Simulation summary

Calculations on AuNaRbH3 (P63/mmc) with r2SCAN shifted to the HSE06 gap yield an onset of direct absorption at 1 per μm of 3.28 eV, a calculated onset above band gap of 0.48 eV, an onset of direct absorption at 10 per μm of 3.55 eV, a direct absorption at 589 nm of 0.00 per μm and an efficiency of an ideal solar cell 0.5 μm thick by direct absorption of 2.0 %.